[r²SCAN on r²SCAN+rVV10 geometries] a free-standing (0001) film of 5 cation layers cut from wurtzite (P63mc) ZnO, bare, faces named by its polarization as cut (remark: not checked against measurements; the film left that phase as it relaxed, and what it became depends on the search): slab energy in excess of the bulk crystal divided by the total area of both surfaces = 1.495 J/m^2, energy referenced to the bulk hexagonal wurtzite (P63mc) crystal = 337.5 meV per cation, E_vac(P+ face) − E_vac(P− face) = -0.02 eV
[r²SCAN with HSE06 band edges] Si2ON2 (Cmc21, #36), Cu at an interstitial site (remark: a lower state may be missing; the carriers may be the host's own; a further charge may be stable): lowest stable defect charge state = -1 e
[RPBE on rescaled rev-vdW-DF2 geometries] oxygen interstitial in the subsurface region of NbSi2(10-12) (Si-terminated), 1.0 O nm⁻², minimum-energy site for 2.15 Å ≤ depth ≤ 4.3 Å (remark: the same calculation in rev-vdW-DF2 missed its lab check on pure metals): O absorption energy relative to H2O(g) − H2(g) (negative if exothermic) = 1.85 eV, ΔE relative to on-surface O = 2.93 eV
[a mean-field microkinetic model on rev-vdW-DF2 (worse than guessing on published processes)] thermal ALD of PtSi on Si-terminated PtSi(011) (axes b < a < c) from Pt(acac)2, then Si2Cl6, then H2, doses: 10 Pa for 2 s then 100 Pa for 10 s then 100 Pa for 10 s, with 5 s purges, acac: acetylacetonate (remark: this model missed its lab check; the model has no sink for the precursor's carbon, so any that stays limits growth; saturation is unsure, as dense layers rebuild the surface; no growth of PtSi, with solid SiO2 favoured; that may be false, as this functional puts deposition too far uphill): net Pt growth per cycle at 100 °C = 0.00 atoms/nm², net Si growth per cycle at 100 °C = 0.00 atoms/nm², net Pt growth per cycle at 200 °C = 0.00 atoms/nm², net Si growth per cycle at 200 °C = 0.00 atoms/nm²
[DD-r²SCAN] wurtzite AlN (P63mc, #186), Ge-on-Al substitution complexed with a N-site vacancy, lowest-energy configuration for each charge state (remark: not checked against measurements): lowest principal value of the force dipole tensor at defect charge q = +2, Fermi level at the top of the valence band (positive when it dilates the crystal) = -6.0 eV, middle principal elastic dipole moment at charge +2, Fermi level at VBM (sign convention: positive expands the crystal) = -3.4 eV, P_1 in the +2 charge state for E_F = E_v (elastic dipole principal values ordered P_1 ≥ P_2 ≥ P_3, positive for dilatation of the crystal) = 14.5 eV
[DD-PBE0 on HSE06 geometries] 4H-SiC, As-on-Si substitution complexed with a C interstitial, 4H polytype, charge 0, spin 1/2, on the hexagonal site of Si, about Cs symmetry, nucleus: Si with 5 C at 1.91 to 2.10 Å, 1.98 Å from the atom with the most spin (remark: the isotropic part lacks core polarization): ²⁹Si isotropic hyperfine coupling constant = 12.3 MHz, anisotropic ²⁹Si hyperfine constant b (A∥ = a + 2b) = 0.40 MHz
[optB88-vdW//rev-vdW-DF2] elementary step SiClCH₃* → CH₃* + SiCl* on NiSi(111) with mixed Ni/Si termination (remark: the same calculation in rev-vdW-DF2 missed its lab check): reaction barrier measured from the adsorbed reactant = 1.21 eV
[transition-state theory on optB88-vdW//r²SCAN+rVV10] amorphous Al2O3 with 7.2 OH per 100 Å² of surface, reaction [C6H6N]* + MoOCl4 → Cl* + [C6H6N]MoOCl3 at a full inhibitor layer of aniline (bound by aniline + OH* → C6H6N* + H2O; 4.5 per nm²), less one molecule per cell,, 1.11 nm² surface unit cell, gas-phase pressure of 10 Pa (remark: not checked against measurements; from a constrained structure, not a true saddle; one patch of a glass that a learned potential made; the slab has a lower form; with estimated vibrations): Arrhenius activation energy for reaction from the adsorbed state (400 °C) = 0.85 eV, base-10 logarithm of the unimolecular rate constant from the adsorbed state in s⁻¹ at 400 °C = 6.9, log10 of the reaction probability per impingement at T = 400 °C = -1.5
[PBEsol ΔSCF on r²SCAN+rVV10 geometries] clean (001) face of TiSi2 in the C54 structure, O atom (bonded to H and O) of intact adsorbed H2O2, coverage 0.64 × 10¹⁴ cm⁻² (remark: not checked against measurements; the thin slab distorts; the surface is metastable, as it has a lower form; at best metastable, as a reacted form is lower): O 1s core-electron binding energy shift (ΔCEBE) relative to O bonded to H and O in the free H2O2 molecule, corrected by adding the adsorbate-free surface's work function = -5.77 eV
[PBE0-D3(BJ)//ωB97X-D3(BJ)] gaseous n-C3F7, name: heptafluoropropyl radical (remark: this method's mean absolute error is over its lab check's limit): electron affinity (adiabatic) = 1.72 eV
[transition-state theory on HSE06-D3(BJ)//r²SCAN+rVV10] amorphous Si3N4 with 4.3 NH2 and 4.3 NH per nm², tricarbonyl(trimethylenemethane)ruthenium adsorbed on a full inhibitor layer of pivalic acid (bound by tBuCOOH + NH2* → C5H9O2* + NH3; 3.4 per nm²), less one molecule per cell,, 1.16 nm² cell (remark: not checked against measurements; one patch of a glass that a learned potential made; the slab has a lower form; with estimated vibrations): Arrhenius activation energy of molecular desorption at 250 °C = 0.61 eV, log10 of the first-order rate constant for molecular desorption in s⁻¹ at 150 °C = 10.3, log10 of the first-order rate constant for molecular desorption in s⁻¹ at 250 °C = 11.7, log10 of the first-order rate constant for molecular desorption in s⁻¹ at 350 °C = 12.6
[CCSD(T)//ωB97M-V] the gas-phase reaction Co(tmeda)Cl2 → Co(CH3N(CH2)CH2CH2N(CH3)CH3)Cl + HCl, tmeda: tetramethylethylenediamine (remark: the same calculation in ωB97M-V missed its lab check on main-group barriers; the saddle lies below the separated products; a bond opens before this saddle, over an unknown barrier): activation enthalpy of an individual reaction step at 298 K = 233.4 kJ/mol